| compound | space group | theory | result |
|---|---|---|---|
| MnNiI₄ | No. 166 | r2SCAN+U+rVV10 | absolute value of the spin moment μS at the Ni site (SOC included) 1.53 μB; absolute value of the spin moment μS at the Mn site (SOC included) 4.60 μB; absolute value of the spin moment μS at the I site (SOC included) 0.11 μB; net spin magnetic moment including spin–orbit interaction 3.01 μB per formula unit |
| CuGeF₆ | No. 2 | r2SCAN shifted to the HSE06 gap | long-wavelength refractive index 1.46; optical permittivity ε_opt 2.14; refractive index at 589 nm 1.47; birefringence Δn at long wavelengths 0.037; optical birefringence at 589 nm 0.040; constringence 80 |
| Al₂Pd₂La | No. 139 | r²SCAN | unscreened intraband plasma energy 5.41 eV; minimum Drude plasma frequency over polarization directions 5.20 eV; lowest plasmon excitation energy 12.76 eV; plasmonic quality factor −ε1/ε2 at 633 nm 0.79; solar absorptance at zero transmittance 30 %; luminous transmittance of a 10 nm thick film 46 % |
| AuPdSr | No. 74 | r²SCAN | shear modulus G 33.0 GPa; tensile modulus 87.9 GPa; Poisson's coefficient ν 0.33; crystallographic density Dx 10.1 g/cm^3; bulk modulus under hydrostatic loading 86.8 GPa; universal anisotropy factor AU 0.38 |
| BaGe2F6 | C2/c | r²SCAN | stiffness coefficient c11 52.3 GPa; stiffness coefficient c12 16.5 GPa; stiffness coefficient c13 14.6 GPa; stiffness coefficient c22 27.9 GPa; stiffness coefficient c23 24.6 GPa; stiffness coefficient c33 55.8 GPa |
| TcMg₂NaN₄ | No. 31 | r²SCAN | number of electrons in occupied 4d states per Tc atom 4.5; centre of gravity of the occupied Tc 4d states with respect to the top of the valence band -4.11 eV; number of electrons in occupied 2p states per N atom 4.4; centre of gravity of the occupied N 2p states with respect to the top of the valence band -1.94 eV |
| FeLa₃C₃ | No. 63 | r²SCAN | magnetic moment 0.00 μB per atom |
| GeSi3 | P-4m2 | r²SCAN | E_form 0.01 eV per atom |